First-principles data

We ran DFT (r2SCAN) on NaNbWO6 (space group R3) (no spin) and found that its energy of formation is -2.5 eV per atom. We ran DFT (LDA) on tetragonal V3RhH (space group P4_2/mmc, no. 131) and found that its energy of formation is -0.3 eV per atom. When cubic MoReBe4 (space group F-43m, no. 216) is calculated with DFT (r2SCAN), the energy of formation is -0.4 eV per atom. When Mg3P2 (space group P-3m1) is calculated with DFT (r2SCAN), the energy of formation is -0.8 eV per atom. Measurements on Mg3P2 (Ia-3) find a formation enthalpy of -464.42 kJ/mol, or -0.96269 eV/atom (298 K). When trigonal Co2AsO6 (space group P312, no. 149) is calculated with DFT (r2SCAN), the energy of formation is -1.2 eV per atom. We ran DFT (r2SCAN) on tetragonal Y2ScMg4Ir3 (space group P4/mbm, no. 127) and found that its energy of formation is -0.4 eV per atom. When orthorhombic NH4SnCl3 (space group Pnma, no. 62) is calculated with r²SCAN+rVV10, the energy of formation is -0.9 eV per atom. We ran DFT (r2SCAN) on triclinic calcium triphosphide (CaP3) (space group P-1, no. 2) and found that its energy of formation is -0.8 eV per atom. We ran DFT (r2SCAN) on tetragonal CaLa2Bi2Te3 (space group I4/mmm, no. 139) and found that its energy of formation is -1.5 eV per atom. We ran DFT (r2SCAN) on Zn2AuAlSe4 (space group I-4) and found that its energy of formation is -0.7 eV per atom. We ran DFT (r2SCAN) on trigonal HfBeAs2 (space group P3m1, no. 156) and found that its energy of formation is -0.6 eV per atom. We ran DFT (r2SCAN) on rhombohedral Li2Pt3 (space group R-3m, no. 166) and found that its energy of formation is -0.5 eV per atom.